{"compound": "MgCdF4", "space_group": "I41md", "method": "r2SCAN meta-GGA", "maximum phonon frequency at Γ (simulation cell) [1/cm]": 520.3, "mixing energy relative to MgF2 and CdF2 in the P42/mnm structure [meV per atom]": 27.32}
{"compound": "SrCaNBr", "space_group": "P2/m, No. 10", "method": "rev-vdW-DF2", "maximum phonon frequency at Γ (simulation cell) [1/cm]": 442.6}
{"compound": "ordered Al0.25Ga0.75O", "space_group": "C2, No. 5", "method": "r²SCAN+D3(BJ)-ATM", "maximum phonon frequency at Γ (simulation cell) [1/cm]": 700.8, "mixing energy relative to GaO and AlO in the Immm structure [meV per atom]": -29.27}
{"compound": "Cs3Rb3ZnHg2Te3", "space_group": "Imm2", "method": "PET-OMat-S (machine-learned potential)", "maximum phonon frequency at Γ (simulation cell) [1/cm]": 73.08, "mixing energy relative to CsRbHgTe and CsRbZnTe in the F-43m structure [meV per atom]": -0.212}
{"compound": "Be4SO3", "space_group": "P-43m", "method": "r2SCAN meta-GGA", "maximum phonon frequency at Γ (simulation cell) [1/cm]": 967.3, "mixing energy relative to BeS and BeO in the F-43m structure [meV per atom]": 298.5}
{"compound": "Sr2Pb4Sb3As", "space_group": "Cm, No. 8", "method": "r2SCAN meta-GGA", "maximum phonon frequency at Γ (simulation cell) [1/cm]": 153.3}
{"compound": "Lu3Cu2AgO6 (lutetium copper silver oxide)", "space_group": "C2/m, No. 12", "method": "HSE06 hybrid DFT", "maximum phonon frequency at Γ (simulation cell) [1/cm]": 659.6, "mixing energy relative to LuCuO2 and LuAgO2 in the R-3m structure [meV per atom]": 13.70}
{"compound": "LaS2 (lanthanum disulfide)", "space_group": "Immm, No. 71", "method": "DFT (PBEsol)", "maximum phonon frequency at Γ (simulation cell) [1/cm]": 496.0}
{"compound": "KRb3Zn2Se4 (potassium rubidium zinc selenide)", "space_group": "Cm, No. 8", "method": "r2SCAN meta-GGA", "maximum phonon frequency at Γ (simulation cell) [1/cm]": 218.3, "mixing energy relative to K2ZnSe2 and Rb2ZnSe2 in the Ibam structure [meV per atom]": 2.836}
{"compound": "Al2SbBi", "space_group": "P-4m2, No. 115", "method": "DFT-LDA", "maximum phonon frequency at Γ (simulation cell) [1/cm]": 336.0}
{"compound": "SbS2", "space_group": "C2/m", "method": "rVV10", "maximum phonon frequency at Γ (simulation cell) [1/cm]": 438.1}
{"compound": "BaAlInO4", "space_group": "P63", "method": "MACE-MPA-0 (machine-learned potential)", "maximum phonon frequency at Γ (simulation cell) [1/cm]": 881.9}
{"compound": "Be2Ge2PBi2As", "space_group": "P1", "method": "r2SCAN meta-GGA", "maximum phonon frequency at Γ (simulation cell) [1/cm]": 576.8, "mixing energy relative to Be2Ge2PAs3 and Be2Ge2PBi3 in the C2 structure [meV per atom]": 12.49}
{"compound": "Mg2Hg4Se3S3", "space_group": "P1", "method": "HSE06 hybrid DFT", "maximum phonon frequency at Γ (simulation cell) [1/cm]": 345.2, "mixing energy relative to MgHg2S3 and MgHg2Se3 in the Cmc21 structure [meV per atom]": -5.602}
{"compound": "LiCuS (lithium copper sulfide)", "space_group": "Cmcm, No. 63", "method": "DFT (PBEsol)", "maximum phonon frequency at Γ (simulation cell) [1/cm]": 366.7}
{"compound": "MgInAlSeS3", "space_group": "P1, No. 1", "method": "r2SCAN meta-GGA", "maximum phonon frequency at Γ (simulation cell) [1/cm]": 445.2, "mixing energy relative to MgInAlSe4 and MgInAlS4 in the I-4 structure [meV per atom]": 2.386}